DFT results

formula; space group; system; functional; remark; net moment [μB per atom]
double perovskite Ca₂FeOsO₆; -; -; r2SCAN; doubtful: the run may have ended in a false, metastable or unconverged electronic or spin state; 0.8
VIr₂; #141; (101) slab, 11.2 Å film; PBEsol; -; 0.0